Computed values

formula  space group  case  functional  remark  result  measured
CuO  P42/mmc  -1.5% (001) biaxial strain  PBE  -  DOS within ~0.2 eV of EF 0.577 states/eV per atom; Fermi velocity averaged over the Fermi surface 2.851 10⁵ m/s; strain energy per atom 4.393 meV per atom  -
YScGa2N4  Cm  -  PBE  -  E_form -0.83 eV/atom  -
B2CS  R3m  under an applied pressure of 3 GPa  LDA  -  atomic volume 8.7 Å^3/atom  -
Fe2Co2MnNi  P4/mmm  -  PBEsol  -  DOS within ~0.2 eV of EF 0.946 states/eV per atom; degree of spin polarisation around EF -54.83 %; highest spin magnetic moment among all atomic sites 3.146 μ_B  -
WMoS4  -  sheet, +2% biaxial strain in its plane  r2SCAN  -  lowest zone-center optical phonon frequency (negative if imaginary) 140.2 cm-1  -
SrMn3Ni6P5  P63/mmc  -  PBE  -  atomic volume 13.1 Å^3/atom  -
GaAl3O6  R3  uniaxial ε_[0001] = -3%, ε⊥ = 0  PBE  -  average nearest-neighbour interatomic distance 1.871 angstrom; min. Al–1NN distance 1.864 angstrom; longest Al bond length in the first coordination shell 1.978 angstrom  -
AlBN2  P3m1  -  PET-OMAD-S (machine-learned potential)  -  E_form -1.06 eV/atom  -
In2GaAlO6  R3  -  PBE  doubtful: it includes the strain energy of another functional's geometry  E_form -1.91 eV/atom  -
Re2Ag  Fmmm  -  PBEsol  -  DOS within ~0.2 eV of EF 0.617 states/eV per atom; Fermi velocity averaged over the Fermi surface 6.602 10⁵ m/s; Drude plasma energy ħω_p averaged over directions 7.241 eV; direction-averaged resistivity scaling figure of merit (ρ0λ) 6.963 10⁻¹⁶ Ω m²  -
Zn4SnGeSi2N8  P1  -  HSE06@PBE  -  calculated minimum direct band gap 3.118 eV  -
Be4CuZn  F-43m  -  PET-OMat-S (machine-learned potential)  -  E_form -0.09 eV/atom  -
KCoF3  P4/mmm  uniaxially strained by -3% along [100]  PBEsol  -  net magnetization 0.00 Bohr magnetons per atom  -
Ga4PN3  P-43m  under an applied pressure of 10 GPa  SevenNet-l3i5+D3(BJ) (machine-learned potential)  -  lowest zone-center optical phonon frequency (negative if imaginary) 134.6 cm-1  -
NiBe3  Pm-3m  -  PBEsol  -  E_form -0.27 eV/atom  -
CsHgIBr2  P4/mmm  -  r2SCAN  -  calculated density 5.414 g cm⁻³; average nearest-neighbour interatomic distance 3.097 angstrom; unit cell dimension a 5.682 angstrom; c-axis lattice parameter 5.893 angstrom; ⟨d⟩ from the Hg site to its 6 NNs 2.876 angstrom  -
BaCaMn2O6  P-6m2  -  MACE-MPA-0 (machine-learned potential)  not the ground state  lowest zone-center optical phonon frequency (negative if imaginary) -169.9 cm-1  -
RuCoIr  I4mm  -  PET-OMat-S (machine-learned potential)  without LO-TO splitting  highest phonon wavenumber at q = 0 (without LO–TO splitting) 251 cm-1  -
CoC2N2S2  -  isolated sheet, in-plane strain: +3%, biaxial  LDA  -  calculated VBM–CBM gap 0.00 eV  -
L12 LuAl3  Pm-3m  +2% biaxial strain in the (001) plane, other dimensions held  PBE  without LO-TO splitting  highest phonon wavenumber at q = 0 (without LO–TO splitting) 268 cm-1  -
CaGe2  I4/mmm  -  PBE  -  calculated density 4.586 g cm⁻³; average nearest-neighbour interatomic distance 2.866 angstrom; unit cell dimension a 3.585 angstrom; c-axis lattice parameter 10.44 angstrom; shortest Ca–X distance (X any atom) 3.125 angstrom  -
SrCaF4  P4/mmm  -  HSE06@PBE  -  calculated VBM–CBM gap 8.88 eV  -
B1 ZnO  -  -1% (111) biaxial strain  GW (G0W0 from LDA)  -  calculated minimum direct band gap 3.413 eV  unstrained ZnO (wurtzite, P63mc): band gap = 3.2 eV
IrPt2CuAl2  P-4m2  -  PBEsol  -  E_form -0.25 eV/atom  -